With r2SCANh, we obtain for M'-dysprosium tantalate (-3% axial strain along [010] at fixed cross-section) (remark: not the ground state) a max. atomic spin moment ms of 4.938 μB.
With DFT-PBEsol, we obtain for manganese arsenide in P6₃/mmc, #194 (at the lattice parameters of MnSb) a density of states within about 0.2 eV of the Fermi energy of 0.515 states/eV per atom, a mean magnitude of the group velocity on the Fermi surface of 5.085 10⁵ m/s, a spin polarization ratio near the Fermi energy of 20.63 % and a max. atomic spin moment ms of 3.334 μB. In experiments on unstrained MnAs (NiAs type, P63/mmc), the ordered moment is 2.7 μB (powder, for Mn, 293 K, magnetic form factor extrapolated to zero scattering vector, neutron diffraction).